First-principles data

rev-vdW-DF2 gives the CNH adsorbate on a Ni/Si-terminated NiSi(010) slab (bulk axes b < a < c) a net adsorbate charge (Bader partitioning of the electron density) of -1.43 e, a ΔΦ (after minus before adsorption) at one adsorbate per 1.16 nm² of -0.01 eV and a highest harmonic vibrational frequency of the adsorbate of 3226 cm^-1.
r2SCAN+rVV10 predicts that a free-standing (101) film of 12 cation layers cut from polar orthorhombic (Pca21) ZrO2 (polar axis c, with 3 H2O taken up on each face and 1 × (H⁺ taken off on the positive face and H⁺ added on the negative face) per 37 Å² cell) (remark: not checked against measurements) has an avg. O bond length (O CN = 2, positive polar face) of 2.01 Å, an average Bader charge of 2-fold coordinated O on the positive polar surface of -1.28 e, an avg. O bond length (O CN = 3, positive polar face) of 2.12 Å, an average Bader charge of 3-fold coordinated O on the positive polar surface of -1.33 e, a mean M–(μ_1-OH) distance on the P+ side of 2.11 Å and a mean net charge from Bader analysis of OH with 1 cation neighbour on the polarisation's positive face of -0.71 e.
r2SCAN ΔSCF predicts that an N atom (bonded to 6 Ti at 2.11 to 2.14 Å; 3.5 Å from the defect's centre; 4.3 Å into the electrode from the electrode's outer plane) at interstitial H (3.2 Å into the electrode from the electrode's outer plane) in a stack of amorphous HfO2 between TiN(001) electrodes with 5.2 more O per nm² (remark: atoms' shifts narrowly missed their lab check; one small model of the interface; the stack has a lower, rebuilt form) has a N 1s BE (vs. EF, calibrated to one measured line) of 397.20 eV and a N 1s binding energy shift with respect to the average peak position within the electrode without the defect of -0.09 eV.
harmonic transition-state theory on rev-vdW-DF2 predicts that the reaction CH3NCHC* → CH2NCHC* + H* on Co/Si-terminated CoSi(100) (remark: this method missed its lab check on barriers) has a log10 kf(200 °C) in s⁻¹ of -0.1, a log10 kf(300 °C) in s⁻¹ of 2.1, a log10 kf(400 °C) in s⁻¹ of 3.7 and a log10 of the backward rate constant in site⁻¹ s⁻¹ at 300 °C and unit coverages of 9.6.
r2SCAN with HSE06 band edges predicts that Sn_Pb in tetragonal PbTiO3 (in the growth that favours it most, with chemical potentials relative to the elements of -0.23 eV for Sn and 0 eV for Pb) (remark: not checked against measurements) has a ΔEf(q = +2) with the Fermi energy at the VBM of -1.51 eV, a ΔEf(q = 0) with the Fermi energy at the VBM of 0.56 eV and a formation energy with the Fermi level at midgap of 0.56 eV.
rev-vdW-DF2 gives the bond scission of adsorbed CH3NC(CH3)O that gives CH3NC(CH2)O* and H* on ruthenium (10-11) (remark: not checked against measurements) a ΔrE for separately adsorbed species of -0.26 eV.
optB88-vdW//r2SCAN+rVV10 gives tricarbonyl(2,3-dimethylbutadiene)ruthenium adsorbed on a full inhibitor layer of butylphosphonic acid (bound by BuPO3H2 → PC4H10O3* + ½ H2; 5.4 per nm²), less one molecule per cell, on clean copper (111) surface (1.48 nm² cell) (remark: not checked against measurements; the reference layer relaxed to a lower form) a molecular adsorption energy (negative if bound) of -0.63 eV.
r²SCAN predicts that wurtzite AlN alloyed with Sc at 50% of the cation sites ((0001) film at -1% biaxial strain, one quasi-random Al24Sc24N48 cell, single domain) (remark: not checked against measurements) has an e33 of 3.05 C m⁻², an e31 of -0.81 C m⁻², an e15 of -0.18 C m⁻² and a thin-film piezoelectric stress constant e31,f (clamped) of -3.64 C m⁻².